Simulation summary

At the r²SCAN+rVV10 level, Rb$_2$YNpS$_4$ (P2/m) shows a shortest Y–S bond length of 2.77 Å, a shortest Np–S bond length of 2.82 Å and a shortest Rb–S bond length of 3.29 Å.
At the r²SCAN+rVV10 shifted to the HSE06 gap level, CsCaIrCl6 (P312) shows a static refractive index n(0) of 1.72, a high-frequency dielectric constant of 2.96, an optical constant n at 589 nm of 1.75, a long-wavelength birefringence of 0.001, a birefringence Δn at 589 nm of 0.003 and an Abbe number of 32.
According to DFT-r2SCAN, Mn$_5$Ru$_3$ (Cmmm) has a g(E$_F$) of 0.61 per eV per atom.
According to DFT-r2SCAN, Sr$_2$RhZn (Amm2) has an average Bader charge of Sr of 1.25 e, an average Bader charge of Rh of -1.71 e and an average Bader charge of Zn of -0.78 e.